Calculated properties

Q: What does G0W0@ωB97X-D3(BJ)//ωB97X-D3(BJ) give for gaseous In(CF3)3 (name: tris(trifluoromethyl)indium) (remark: not checked against measurements)?
A: The binding energy of occupied level 8 (counted from the highest, with levels of like energy grouped) is 20.2 eV, the binding energy of occupied level 9 (counted from the highest, with levels of like energy grouped) is 23.4 eV, the binding energy of occupied level 10 (counted from the highest, with levels of like energy grouped) is 26.6 eV, the binding energy of occupied level 11 (counted from the highest, with levels of like energy grouped) is 38.2 eV and the binding energy of occupied level 12 (counted from the highest, with levels of like energy grouped) is 40.8 eV.

Q: What does LAK on r²SCAN geometries give for a Zn atom (bonded to 4 O; 3.63 Å from the defect) at an O vacancy holding one H (charge +1; as H on metal; the missing O was bonded to 1 Ga and 3 Zn; nearest metals Ga at 1.7 Å, Zn at 2.0 Å, Zn at 2.3 Å, Zn at 2.4 Å and Zn at 3.4 Å) in amorphous Ga-Zn mixed oxide with a molar Ga-to-Zn ratio of 1:5 (remark: such values missed their lab check; a learned potential made the glass)?
A: The quadrupole coupling C_Q of ⁶⁷Zn is 22.0 MHz.

Task: estimate the r²SCAN+rVV10 result for β-Si3N4(0001) with 6.0 NH2 and 6.0 NH per nm², after adsorbing 5.3 HF per nm² (1.50 nm² cell).
Answer: mean Bader charge (added H bonded to 1 N) 0.48 e and mean H-N bond length (added H bonded to 1 N) 1.045 Å

Q: What does HISS give for a silicon vacancy (V_Si) in the vicinity of the Si(001)-Si2N2O interface (site coordinated to 4 Si in the Si layer, 2.3 Å from interface 1, Fermi level at the top of the Si valence band, with respect to elemental Si) (remark: one site in one model; includes a wider rearrangement of the stack; not converged with the cell's size; not checked against measurements)?
A: The formation energy (charge +2) is 2.34 eV.

Q: What does r²SCAN+rVV10 give for the etch step (*Ge)2(*GeH)Ge• + CHF3(g) → (*Ge)2(*GeH)GeF + CHF2(g) (the dangling bond taking F from CHF3) on (2×1)-reconstructed Ge(100) surface with each dimer atom capped by a single H (in-plane cell area of 1.28 nm²) (remark: not checked against measurements)?
A: The adsorption energy before reaction (negative if bound) is -0.21 eV, the reaction energy (from the separated reactants to the separated products) is 0.59 eV, the reaction energy (from the separated reactants to the adsorbed products, before desorption) is 0.37 eV and the desorption energy of the gaseous product is 0.22 eV.

Task: estimate the r²SCAN+rVV10 result for a MgO/ZnO superlattice (rock salt, (111) orientation) (period of 3 + 1 cation planes, relaxed to zero stress) (remark: not checked against measurements).
Answer: energy relative to 0.75 rock-salt MgO + 0.25 wurtzite ZnO 38.0 meV per formula unit

Task: estimate the harmonic transition-state theory on rev-vdW-DF2 result for the reaction Rh(EtCp)(cod)* → Rh(cod)* + (EtCp)* on Rh(211) (cod: 1,5-cyclooctadiene) (remark: this method missed its lab check on barriers; an adsorbate's ring lies on the surface, and has nearly left its metal; the barrier may be far too high, as the path may not begin at the reactant's lowest pose).
Answer: log10 of the forward rate constant in s⁻¹ (200 °C) 8.8, log10 of the forward rate constant in s⁻¹ (300 °C) 9.6 and log10 of the forward rate constant in s⁻¹ (400 °C) 10.1

Q: What does TASK on r²SCAN geometries give for cubic In2O3 (space group Ia-3) in which S replaces 2.08% of the O atoms (9.5×10²⁰ cm⁻³) (neutral dopants arranged periodically, fixed undoped r2SCAN cell, without spin-orbit interaction) (remark: not checked against measurements)?
A: The dopant scattering potential for electrons (rms matrix element times cell volume, between states 0.62 Å⁻¹ apart and 1.21 eV from the band edge) is 33 eV Å³.